Compound & Space group & System & Functional & Remark & Theoretical band gap [eV] \\
\hline
lead zirconate (PbZrO$_3$) & #99 & - & HSEsol & - & 3.1 \\
PbSnSbCl & #38 & - & DFT-LDA & - & 0.0 \\
ordered In$_{0.75}$Ga$_{0.25}$Se$_{0.625}$S$_{0.375}$ & #6 & -2.4% (001) biaxial strain, out-of-plane dimension fixed & HSE06@PBE & - & 1.6 \\
In2Ga2P3As & Pm & - & HSE06@PBE & - & 1.4 \\
ordered Sn$_{0.125}$Si$_{0.875}$ & #6 & same cell size and shape as GeSi$_7$ & SCAN & doubtful: so small a gap may close between the k-points & 0.0 \\
Mg$_3$Al$_2$N$_4$ & #15 & uniaxially strained by +2.4% along [100] & DFT-LDA & - & 2.8 \\
HfPtS$_2$Se$_2$ & #10 & - & HSE06 hybrid DFT & - & 1.1 \\
BaSr$_2$O$_3$ & #164 & uniaxially strained by -1% along [0001] & HSE06@PBE & - & 4.3 \\